Relaxed structures from a DFT study of N on O's site near the interface of monoclinic HfO2(001) on amorphous SiO2

They can include metastable forms and reference structures, such as a clean host or a free molecule. Learned potentials proposed many of the starting structures, and made any amorphous part.

A periodic cell (Hf100NO355Si78, charge +1), relaxed in HSE06:
534
Lattice="11.5873 11.5557 0 -11.3424 11.5557 0 0 0 26.6217" pbc="T T T"
O 0.51 4.074 0.018
O 2.917 8.613 0.049
O 0.646 15.629 0.043
O -0.997 1.819 0.073
O -3.493 8.805 0.122
O 7.933 8.846 0.119
O 3.452 11.303 0.086
O -0.843 13.386 0.077
O 2.996 20.208 0.082
O 1.246 6.717 0.231
O -7.833 11.311 0.198
O 1.303 18.282 0.203
O 6.281 15.691 0.305
O -1.824 5.288 0.525
O 0.615 9.292 0.499
O -3.925 11.968 0.514
O 2.896 13.834 0.502
O 0.694 20.838 0.493
O 7.575 11.786 0.621
N -8.481 13.924 0.648
O -1.753 16.766 0.567
O 5.573 6.809 0.742
Hf -5.727 11.267 0.719
Hf 5.686 11.391 0.662
O -6.013 7.023 0.753
Hf 3.615 6.789 0.885
Hf 3.665 18.329 0.945
Hf -1.451 9.004 0.99
Hf -1.347 20.553 0.954
Hf -3.713 16.068 1.087
Hf 0.838 2.222 1.174
Hf -3.702 4.46 1.242
Hf 0.904 13.778 1.206
Hf 9.252 12.324 1.401
Hf -2.23 12.363 1.356
Hf 4.848 14.734 1.387
Hf 2.411 10.085 1.539
Hf 0.128 5.563 1.587
Hf -9.056 10.093 1.558
Hf -6.906 14.767 1.636
Hf 0.261 17.129 1.587
Hf -4.614 7.926 1.685
Hf 6.837 7.97 1.673
O -3.066 14.351 1.705
O 3.742 16.449 1.75
O 5.8 9.672 1.838
O -10.156 11.832 1.755
O 1.313 11.86 1.77
O 8.432 14.215 1.806
O 3.565 5.015 1.888
O -5.53 9.707 1.929
O -0.837 7.339 2.004
O -0.723 18.887 1.982
O -5.949 13.011 2.29
O -1.373 10.712 2.38
O 10.116 10.655 2.385
O 5.583 12.978 2.352
O -3.579 17.661 2.395
O 0.921 3.763 2.543
O -3.715 6.14 2.459
O 3.273 8.323 2.539
O 1.035 15.308 2.533
O -8.169 8.334 2.562
O -0.64 1.721 2.725
O 8.598 8.633 2.708
O -2.834 8.657 2.731
O -0.554 13.298 2.706
O -5.086 15.63 2.666
O -7.598 10.909 2.824
O 3.844 10.939 2.785
O 6.427 15.552 2.821
O 1.801 17.811 2.812
O 1.558 6.275 2.911
O -1.151 5.095 3.222
O 1.232 9.735 3.248
O -3.257 12.141 3.207
O 3.67 14.399 3.22
O 8.269 12.094 3.277
O -0.967 16.681 3.252
O 1.378 21.279 3.264
O -7.784 14.467 3.425
O -5.567 7.553 3.488
O 5.89 7.565 3.462
Hf -11.134 11.547 3.64
Hf 0.327 11.561 3.639
Hf -4.228 13.882 3.62
Hf -1.965 6.957 3.721
Hf 4.825 9.334 3.739
Hf 7.269 13.825 3.684
Hf 2.745 16.161 3.693
Hf -1.84 18.503 3.701
Hf 2.536 4.697 3.803
Hf -6.623 9.31 3.771
Hf 4.088 12.597 4.027
Hf -0.618 3.327 4.146
Hf 1.743 7.953 4.133
Hf -2.814 10.318 4.081
Hf 8.662 10.28 4.095
Hf -7.389 12.552 4.076
Hf -0.49 14.899 4.144
Hf 1.892 19.474 4.13
Hf -5.149 5.659 4.187
Hf -5.046 17.241 4.158
O 6.643 10.017 4.434
O -9.415 12.339 4.408
O 2.049 12.341 4.397
O -2.616 3.024 4.503
O 4.306 5.415 4.498
O -4.813 10.021 4.466
O -2.514 14.594 4.451
O 4.442 16.93 4.481
O -0.118 19.12 4.548
O -0.254 7.565 4.582
O 10.542 10.544 5.034
O -0.936 10.562 5.022
O -5.479 12.886 4.986
O 5.981 12.863 5.027
O 1.282 3.632 5.133
O -3.25 5.926 5.116
O 3.629 8.252 5.147
O 1.422 15.19 5.092
O -3.141 17.482 5.081
O -7.818 8.245 5.163
O -0.317 1.455 5.334
O 4.376 10.715 5.34
O -0.196 13.023 5.315
O -4.766 15.339 5.306
O 2.057 6.075 5.449
O -2.522 8.391 5.377
O -7.08 10.72 5.36
O 6.726 15.326 5.384
O 2.189 17.626 5.407
O -2.388 19.93 5.361
O 1.349 8.982 5.917
O -3.191 11.322 5.89
O 8.276 11.282 5.912
O 3.714 13.595 5.89
O -0.86 15.917 5.945
O 1.488 20.509 5.917
O -0.977 4.376 5.954
O -5.512 6.587 6.049
O 5.958 6.594 6.032
O -7.75 13.523 5.957
Hf 1.576 1.726 6.306
Hf -2.984 4.049 6.35
Hf -5.176 10.955 6.303
Hf 6.276 10.956 6.288
Hf 1.713 13.292 6.277
Hf -2.876 15.609 6.311
Hf -0.49 20.174 6.337
Hf 3.934 6.361 6.392
Hf -0.628 8.62 6.354
Hf 4.047 17.904 6.381
Hf 3.1 9.656 6.745
Hf -1.444 11.979 6.7
Hf 10.018 11.965 6.71
Hf -6.036 14.306 6.705
Hf 5.436 14.3 6.717
Hf 0.747 5.057 6.82
Hf -3.77 7.345 6.794
Hf -8.366 9.647 6.759
Hf 0.887 16.612 6.781
Hf -3.643 18.905 6.782
O -9.35 11.426 7.038
O 2.135 11.447 7.035
O 4.354 4.525 7.129
O -4.748 9.128 7.106
O 6.713 9.123 7.093
O -2.388 13.793 7.103
O 9.087 13.781 7.127
O 4.49 16.083 7.14
O -0.157 6.857 7.247
O -0.035 18.403 7.218
O -0.597 10.284 7.634
O -5.142 12.607 7.636
O -0.467 21.826 7.64
O 1.644 3.344 7.728
O 6.327 12.597 7.65
O 1.77 14.903 7.702
O -2.779 17.203 7.737
O -2.899 5.653 7.766
O -7.468 7.95 7.769
O 3.999 7.963 7.762
O -6.683 10.514 7.938
O 4.783 10.516 7.925
O 0.217 12.844 7.932
O 0.097 1.282 7.952
O -2.116 8.193 8.04
O -4.336 15.182 7.951
O 7.143 15.173 7.991
O 2.567 17.462 8.033
O -1.99 19.743 8.027
O 2.451 5.912 8.054
O 2.002 9.3 8.505
O -2.535 11.636 8.497
O 8.945 11.63 8.515
O -7.042 13.999 8.545
O 4.399 13.983 8.53
O 2.13 20.852 8.512
O -0.317 4.704 8.628
O -0.188 16.26 8.602
O -4.8 7.035 8.678
O 6.664 7.035 8.664
Hf -5.8 8.805 8.95
Hf 5.668 8.808 8.939
Hf -10.381 11.107 8.884
Hf 1.084 11.114 8.87
Hf -3.441 13.431 8.883
Hf 8.034 13.423 8.904
Hf 3.322 4.206 8.985
Hf 3.447 15.76 8.974
Hf -1.242 6.516 9.084
Hf -1.112 18.063 9.059
Hf 4.822 12.15 9.285
Hf -6.649 12.156 9.286
Hf 0.158 2.887 9.391
Hf -4.367 5.203 9.435
Hf -2.096 9.838 9.361
Hf 9.378 9.825 9.364
Hf 0.278 14.448 9.365
Hf -4.248 16.762 9.419
Hf 2.485 7.555 9.463
Hf 2.614 19.1 9.461
O -4.079 9.536 9.736
O 7.391 9.535 9.728
O -8.644 11.828 9.659
O 2.825 11.814 9.658
O -1.713 13.995 9.845
O -1.831 2.439 9.868
O 0.524 7.098 9.934
O 5.216 16.448 9.862
O -6.25 16.458 9.854
O 0.648 18.649 9.917
O -0.215 10.138 10.193
O -4.76 12.406 10.242
O -0.087 21.686 10.204
O 2.022 3.183 10.318
O 6.708 12.4 10.252
O 2.14 14.738 10.297
O -2.504 5.368 10.385
O -7.036 7.739 10.39
O 4.426 7.742 10.383
O -2.382 16.923 10.363
O -6.329 10.233 10.519
O 5.138 10.232 10.509
O 0.585 12.55 10.536
O 7.457 14.848 10.528
O -4.014 14.85 10.508
O 0.462 0.991 10.559
O 2.835 5.603 10.649
O 2.957 17.16 10.635
O -1.776 7.91 10.741
O -1.651 19.464 10.726
O 2.11 8.83 11.111
O 8.976 10.946 11.141
O -2.498 10.956 11.133
O -7.027 13.175 11.071
O 4.438 13.184 11.058
O 2.235 20.377 11.108
O -0.094 15.424 11.238
O -0.212 3.868 11.26
O -4.748 6.123 11.522
Hf -9.024 12.773 11.539
Hf 2.441 12.771 11.521
O -4.623 17.677 11.503
Hf -2.251 3.63 11.587
Hf 4.713 5.928 11.63
Hf -4.409 10.467 11.609
Hf 7.064 10.462 11.604
Hf -2.129 15.182 11.567
Hf 4.835 17.478 11.632
Hf 0.111 8.243 11.723
Hf 0.236 19.794 11.712
Hf -0.708 11.533 11.829
Hf 10.762 11.525 11.849
Hf -5.218 13.762 11.788
Hf 6.248 13.758 11.794
Hf -7.612 9.464 11.904
Hf 3.855 9.47 11.898
Hf 1.555 4.594 12.049
Hf 1.672 16.148 12.03
O -8.453 11.135 12.331
O 3.024 11.144 12.333
Hf -3.068 7.043 12.418
O -3.951 8.772 12.387
O 7.517 8.762 12.378
Hf -2.938 18.59 12.393
O -6.331 15.425 12.49
O 5.134 15.422 12.491
O 1.461 6.873 12.592
O 1.584 18.422 12.582
O -0.445 9.838 12.707
O -0.314 21.379 12.713
O -1.707 13.207 12.781
O 9.762 13.205 12.792
O 2.666 14.452 12.84
O 2.551 2.898 12.864
O -4.14 12.234 12.872
O 7.329 12.233 12.875
O -7.455 7.697 12.992
O 4.011 7.703 12.989
O -3.726 14.629 13.023
O 7.741 14.629 13.033
O -2.129 4.959 13.083
O -6.02 10.523 13.097
O 5.457 10.521 13.084
O 0.821 12.217 13.139
O -2.002 16.503 13.062
O -0.99 7.077 13.194
O -10.642 12.218 13.169
O -0.863 18.621 13.177
O 3.287 5.391 13.286
O 3.405 16.94 13.276
Si 4.117 14.677 13.545
Si 2.723 6.887 13.599
O -6.548 13.177 13.606
O 4.906 13.171 13.591
Si -3.091 13.265 13.635
Si 8.375 13.265 13.641
Si -7.336 14.683 13.56
O 0.58 16.322 13.641
Si 2.841 18.435 13.594
O 0.457 4.777 13.656
Si -0.891 5.582 13.943
Si -0.768 17.127 13.928
Si -6.3 11.63 14.248
Si 5.167 11.627 14.233
O 1.618 9.842 14.27
O 1.747 21.405 14.285
O -3.416 6.95 14.395
O -3.274 18.477 14.368
Si -10.622 11.303 14.493
Si 0.844 11.302 14.463
O 2.327 7.431 15.071
O -0.657 11.038 15.06
O 10.796 11.024 15.059
O -7.541 11.117 15.1
O 3.936 11.081 15.078
O -7.425 15.092 15.078
O 4.008 15.07 15.064
O 2.445 18.981 15.065
O -3.131 13.242 15.257
O 8.334 13.254 15.262
O -5.187 11.812 15.392
O 6.271 11.837 15.379
O -1.076 5.373 15.539
Si 1.641 8.826 15.545
O -2.455 9.116 15.538
O 8.995 9.088 15.54
O -0.951 16.909 15.524
Si 1.765 20.376 15.548
O 1.651 11.993 15.708
Si -3.219 7.695 15.795
O -9.83 11.975 15.76
Si -3.098 19.209 15.776
O 0.102 8.672 15.983
Si -1.084 9.792 16.014
O 0.223 20.219 15.975
Si -0.974 21.326 16.006
Si -4.431 12.951 16.236
Si 7.023 12.975 16.226
Si -8.551 11.154 16.342
Si 2.914 11.163 16.306
O 6.796 7.868 16.433
O -5.311 14.31 16.433
O 6.139 14.333 16.416
O -4.646 7.982 16.472
Si -6.703 15.151 16.51
Si 4.744 15.17 16.485
O -8.976 9.614 16.691
O 2.48 9.633 16.683
O 4.812 5.166 16.822
O 4.915 16.751 16.751
O -2.417 6.904 16.991
O -2.294 18.431 16.979
Si -1.202 5.845 17.076
Si -1.075 17.379 17.063
O -1.233 10.344 17.507
O 10.22 10.321 17.498
O 3.693 14.568 17.542
O 0.3 18.086 17.533
O 0.181 6.537 17.553
O 4.59 7.735 17.646
O -7.913 11.889 17.621
O 3.536 11.926 17.57
O -7.754 14.524 17.551
O -6.852 7.74 17.676
O -4.12 12.353 17.704
O 7.332 12.379 17.694
Si -5.359 8.371 17.848
Si 6.089 8.368 17.776
O 6.328 9.954 17.823
Si 4.356 17.735 17.917
Si 4.232 6.178 17.951
O -5.194 9.96 18.027
O 2.654 6.005 18.148
O 2.777 17.592 18.102
O -1.442 4.682 18.223
O -1.303 16.222 18.218
Si -8.213 13.265 18.432
Si 3.219 13.291 18.389
O 1.556 1.74 18.749
Si 7.039 11.117 18.696
O 1.646 13.326 18.722
Si 1.346 17.923 18.744
Si 1.217 6.361 18.77
Si -4.408 11.153 18.784
Si -1.377 10.614 19.076
Si 10.066 10.604 19.062
O -4.778 7.699 19.218
O 6.644 7.808 19.207
O 5.126 17.224 19.24
O 5.013 5.742 19.298
O -2.965 10.738 19.4
O 8.472 10.731 19.363
O 10.895 11.937 19.414
O -0.562 11.953 19.434
O 1.322 7.713 19.628
O 1.424 19.271 19.609
Si -0.74 4.374 19.684
O 0.669 5.173 19.717
O 4.112 13.301 19.716
Si -0.591 15.947 19.682
O 0.832 16.715 19.685
O -7.314 13.331 19.764
Si 0.405 1.47 19.858
O -0.703 9.407 19.922
O 5.951 11.394 19.853
Si 0.532 13.048 19.866
O -0.606 20.958 19.921
O -0.435 2.829 19.995
O -5.396 11.563 19.995
O -0.315 14.404 20.037
Si -5.302 6.425 20.057
Si 6.173 6.54 20.079
O -4.073 5.432 20.323
O -3.891 17.167 20.331
O -9.647 10.108 20.448
Si 0.733 8.918 20.495
O 1.834 10.114 20.462
Si 0.834 20.468 20.485
Si 4.952 12.337 20.689
Si -6.508 12.401 20.805
O -1.657 4.849 20.932
O -1.486 16.505 20.916
O -10.166 12.534 21.218
O 1.326 12.55 21.211
Si -3.125 4.985 21.549
O -5.986 6.806 21.486
O 5.504 6.907 21.525
O 5.972 13.242 21.538
Si -2.966 16.595 21.516
Si -9.272 11.213 21.583
Si 2.212 11.227 21.589
O -7.669 11.534 21.57
O 3.815 11.532 21.554
O -5.636 13.288 21.844
O -3.522 15.11 21.924
O 0.548 8.475 22.049
O 5.354 15.732 21.975
O -6.012 15.834 21.977
O 0.646 20.02 22.037
O 7.88 15.125 22.146
Si 6.377 14.542 22.375
Si -4.999 14.645 22.413
Si 5.038 5.759 22.558
Si 5.164 17.234 22.558
O -3.156 6.152 22.695
O -3.057 17.631 22.79
O -9.74 10.562 23.008
O 1.732 10.589 23.026
O 3.524 5.849 23.058
O 3.671 17.366 23.096
Si 0.764 9.314 23.41
Si 0.86 20.868 23.394
O -5.458 5.8 23.852
O 6.174 14.045 23.913
O -5.412 17.42 23.914
O -0.56 21.396 23.938
Si -4.062 6.563 23.984
O -0.658 9.795 23.988
O -4.857 14.464 24.04
Si -3.971 18.091 24.054
O -4.322 8.127 24.242
O 1.674 4.66 24.303
O 7.169 8.101 24.308
O -1.213 12.235 24.325
O 10.121 12.28 24.289
O -0.326 3.032 24.362
O -0.052 14.504 24.392
O 1.794 16.302 24.357
Si 3.194 5.109 24.469
O -3.17 10.368 24.499
O 8.263 10.373 24.469
O 1.353 8.368 24.587
O 3.651 12.966 24.581
O -7.259 15.301 24.635
Si 3.325 16.736 24.552
O 1.427 19.933 24.586
O -0.747 5.536 24.752
Si -1.65 10.746 24.807
Si 9.78 10.762 24.776
O -0.722 16.969 24.775
O -9.143 12.764 24.869
Si 4.913 13.983 24.896
O 4.214 15.427 24.934
Si 0.308 4.365 25.039
Si -0.526 1.671 25.14
Si 0.442 15.894 25.057
Si -0.232 13.14 25.186
Si -5.946 14.582 25.204
O -3.315 6.01 25.316
Si -4.156 9.35 25.294
Si 7.277 9.392 25.298
O -3.295 17.442 25.414
O 0.994 1.097 25.654
O 3.512 6.016 25.72
O -5.493 10.097 25.746
O 5.937 10.166 25.699
O 1.254 12.589 25.669
O -6.483 13.074 25.671
O 3.578 17.779 25.7
Si -1.778 6.213 25.784
Si -1.713 17.679 25.82
O -1.299 7.711 26.023
Si 2.888 12.629 25.972
O -1.285 19.191 26.015
Si -8.051 12.774 26.149
Si 1.398 8.191 26.186
Si 1.508 19.76 26.181
O 9.961 10.745 26.39
O -1.51 10.765 26.432
O 5.321 13.37 26.364
O -5.381 15.244 26.606
